Simulation summary

- V6O (P-31m), in the unit cell of Fe6O: PBEsol+DMFT largest local d moment surviving at long times in the paramagnet 0.273 Bohr magnetons, instantaneous d-shell moment (maximum over sites) 1.899 Bohr magnetons, mass enhancement m*/m 1.363
- V2FeTeS5 (Cm): PBEsol+DMFT largest local d moment surviving at long times in the paramagnet 2.048 Bohr magnetons, instantaneous d-shell moment (maximum over sites) 2.381 Bohr magnetons
- MoCl6 (P-31m), at 2 GPa: PBEsol+DMFT largest local d moment surviving at long times in the paramagnet 0.042 Bohr magnetons, instantaneous d-shell moment (maximum over sites) 1.700 Bohr magnetons
- NbZrSc6 (Pmm2): PBEsol+DMFT largest local d moment surviving at long times in the paramagnet 0.263 Bohr magnetons, instantaneous d-shell moment (maximum over sites) 1.859 Bohr magnetons, mass enhancement m*/m 1.039
- MoV2Te6 (C2/m), -0.75% uniaxial deformation along [100]: PBEsol+DMFT largest local d moment surviving at long times in the paramagnet 0.297 Bohr magnetons, instantaneous d-shell moment (maximum over sites) 1.931 Bohr magnetons, mass enhancement m*/m 1.238
- Ni5Pt2Fe2Mn (P4/mmm): PBEsol+DMFT largest local d moment surviving at long times in the paramagnet 3.319 Bohr magnetons, instantaneous d-shell moment (maximum over sites) 3.524 Bohr magnetons
- W3NbS7Te (P3m1): PBEsol+DMFT largest local d moment surviving at long times in the paramagnet 0.211 Bohr magnetons, instantaneous d-shell moment (maximum over sites) 1.689 Bohr magnetons, mass enhancement m*/m 1.126
- PdIr (I4_1/amd): PBEsol+DMFT largest local d moment surviving at long times in the paramagnet 0.043 Bohr magnetons, instantaneous d-shell moment (maximum over sites) 0.814 Bohr magnetons, mass enhancement m*/m 1.033
- Ni4Pt (Immm): PBEsol+DMFT largest local d moment surviving at long times in the paramagnet 0.370 Bohr magnetons, instantaneous d-shell moment (maximum over sites) 1.054 Bohr magnetons, mass enhancement m*/m 2.135
- InCoY3S7 (P6_3): PBEsol+DMFT (remark: doubtful: the run may have ended in a false, metastable or unconverged electronic or spin state) largest local d moment surviving at long times in the paramagnet 1.031 Bohr magnetons, instantaneous d-shell moment (maximum over sites) 1.558 Bohr magnetons, mass enhancement m*/m 2.590
- Mo2TaTiO6 (R3): PBEsol+DMFT largest local d moment surviving at long times in the paramagnet 1.428 Bohr magnetons, instantaneous d-shell moment (maximum over sites) 2.069 Bohr magnetons
- Ni2LaAsN (Cmcm): PBEsol+DMFT largest local d moment surviving at long times in the paramagnet 0.113 Bohr magnetons, instantaneous d-shell moment (maximum over sites) 1.057 Bohr magnetons, mass enhancement m*/m 1.422
- MnPdPt2Ni2 (P2/m): PBEsol+DMFT largest local d moment surviving at long times in the paramagnet 3.827 Bohr magnetons, instantaneous d-shell moment (maximum over sites) 3.938 Bohr magnetons
- PdCo (P3m1): PBEsol+DMFT largest local d moment surviving at long times in the paramagnet 1.286 Bohr magnetons, instantaneous d-shell moment (maximum over sites) 1.806 Bohr magnetons, mass enhancement m*/m 2.778
- Ni2PdCu3Fe6 (P4/mmm), -2.25% isotropic strain within the (001) plane: PBEsol+DMFT largest local d moment surviving at long times in the paramagnet 2.273 Bohr magnetons, instantaneous d-shell moment (maximum over sites) 2.596 Bohr magnetons
- CoW2 (Cmcm): PBEsol+DMFT largest local d moment surviving at long times in the paramagnet 0.164 Bohr magnetons, instantaneous d-shell moment (maximum over sites) 1.489 Bohr magnetons, mass enhancement m*/m 1.209
- Rh7Si (Fm-3m): PBEsol+DMFT largest local d moment surviving at long times in the paramagnet 0.128 Bohr magnetons, instantaneous d-shell moment (maximum over sites) 1.330 Bohr magnetons, mass enhancement m*/m 1.189
- TiTaFeCo (F-43m): PBEsol+DMFT largest local d moment surviving at long times in the paramagnet 0.601 Bohr magnetons, instantaneous d-shell moment (maximum over sites) 1.749 Bohr magnetons, mass enhancement m*/m 1.775
- Au6TiY2 (P6/mmm): PBEsol+DMFT largest local d moment surviving at long times in the paramagnet 0.587 Bohr magnetons, instantaneous d-shell moment (maximum over sites) 1.768 Bohr magnetons, mass enhancement m*/m 1.200
- Mn5Ga2Ge (I-4m2), +2% biaxial strain in the (001) plane, other dimensions held: PBEsol+DMFT (remark: not the ground state) largest local d moment surviving at long times in the paramagnet 2.628 Bohr magnetons, instantaneous d-shell moment (maximum over sites) 3.050 Bohr magnetons
- CrCu2Se4 (Fmm2): PBEsol+DMFT largest local d moment surviving at long times in the paramagnet 0.118 Bohr magnetons, instantaneous d-shell moment (maximum over sites) 1.931 Bohr magnetons, mass enhancement m*/m 1.096
- AlB2-type CrB2 (P6/mmm): PBEsol+DMFT largest local d moment surviving at long times in the paramagnet 1.031 Bohr magnetons, instantaneous d-shell moment (maximum over sites) 2.139 Bohr magnetons, mass enhancement m*/m 2.528
- CrAu2Ni (I-4m2), -2.4% uniaxial strain along [110]: PBEsol+DMFT largest local d moment surviving at long times in the paramagnet 4.099 Bohr magnetons, instantaneous d-shell moment (maximum over sites) 4.223 Bohr magnetons
- BaAuRhP2 (I-4m2): PBEsol+DMFT largest local d moment surviving at long times in the paramagnet 0.110 Bohr magnetons, instantaneous d-shell moment (maximum over sites) 1.187 Bohr magnetons, mass enhancement m*/m 1.064